First-principles data

crystal; symmetry; method; result
tetragonal V₃S; #121; r²SCAN+rVV10; "spin polarisation of the current, negative for the minority spin 0.0 %; root-mean-square Fermi velocity 1.53 10⁵ m/s; lowest plasma frequency of any direction 1.70 eV; resistivity times mean free path 21.4 10⁻¹⁶ Ω m²; resistivity times mean free path, along the best axis 15.4 10⁻¹⁶ Ω m²; resistivity times mean free path, along the worst axis 26.5 10⁻¹⁶ Ω m²"
orthorhombic NiHfAs; #62; GGA-PBE; "spin polarisation of the current, negative for the minority spin 0.0 %; ratio of the highest to the middle plasma frequency 1.3"